First-principles data

With DFT (LDA), we obtain for ZrVI6 (P-31m) (remark: not the ground state; without LO-TO splitting) an ω_max(Γ) of 230 cm^-1.
With DFT (LDA), we obtain for Mo9TaTi2 (No. 71) a theoretical energy band gap of 0.00 eV.
With AM05, we obtain for platinum digermanide (No. 58) a near-Fermi-level density of states (DOS, window half-width ≈ 0.2 eV) of 0.365 states/eV per atom.
With DFT-PBEsol, we obtain for CILaN2 (No. 11) a ΔEf of -1.07 eV atom⁻¹.